{"compound": "HfNI", "space_group": "P21/m", "system": "orbitals: Hf I N", "method": "r2SCAN+D4", "share of N p at the top of a free layer's filled states [%]": 13, "share of Hf s at the bottom of a free layer's empty states [%]": 5, "share of Hf d at the bottom of a free layer's empty states [%]": 83, "share of I s at the bottom of a free layer's empty states [%]": 0.0, "share of I p at the bottom of a free layer's empty states [%]": 3, "share of N s at the bottom of a free layer's empty states [%]": 1}